{"compound": "Bi2Zn4CsAs", "space_group": "P4/mmm", "method": "MS0", "atomic volume [Å^3/atom]": 27.3}
{"compound": "C34H44", "space_group": "P-1", "system": "P = 1.5 GPa", "method": "HSE06+D3", "calculated lowest direct band-gap energy E_dir [eV]": 2.107}
{"compound": "ordered Cs0.5Rb0.5CuH2", "space_group": "F-43m", "method": "PET-OMat-S (machine-learned potential)", "lowest Γ-point phonon frequency excluding acoustic modes (imaginary reported as negative) [cm^-1]": 82.11}
{"compound": "TlSr3", "space_group": "P4/mmm", "method": "PET-OMat-S (machine-learned potential)", "remark": "without LO-TO splitting", "ω_max(Γ) [cm^-1]": 95}
{"compound": "ordered W0.5Mo0.5N", "space_group": "R-3m", "method": "DFT (r2SCAN)", "mean density of states in a window of roughly ±0.2 eV centred on EF [states/eV per atom]": 0.706, "average vF [10⁵ m/s]": 5.146}
{"compound": "CoMoNb", "space_group": "Cm", "system": "P = 7.5 GPa", "method": "rev-vdW-DF2", "mean density of states in a window of roughly ±0.4 eV centred on EF [states/eV per atom]": 1.014}
{"compound": "Sn5ZrN8", "space_group": "R-3m", "method": "PBE0", "calculated lowest direct band-gap energy E_dir [eV]": 2.450}
{"compound": "In3Ga3PSb5", "space_group": "Pmm2", "system": "-3.6% biaxial strain in the (001) plane", "method": "N12-SX", "calculated band gap [eV]": 0.00}
{"compound": "Al2Cd3S5Se", "space_group": "R3", "method": "SevenNet-l3i5 (machine-learned potential)", "C44 [GPa]": 14.85, "ν (Hill average)": 0.316, "polycrystalline longitudinal sound velocity [km s⁻¹]": 4.005, "transverse elastic wave velocity in the polycrystal [km s⁻¹]": 2.077, "Debye characteristic temperature from elastic data [K]": 234.9}
{"compound": "ordered Al2Se2Te0.5S0.5", "space_group": "Pmm2", "system": "(100) plane strained biaxially by +3%", "method": "DFT-PBEsol", "remark": "doubtful", "harmonic average of the effective mass of holes over crystal directions [mₑ]": 1.551}
{"compound": "Ce2O2Cl5", "space_group": "Cmmm", "method": "DFT (r2SCAN)", "enthalpy of formation [eV per atom]": -2.34}
{"compound": "In2AsPS6", "space_group": "Pmmn", "method": "optPBE-vdW", "harmonic average of the effective mass of holes over crystal directions [mₑ]": 1.013, "E − E(Imm2 ordering) [meV per atom]": -0.646}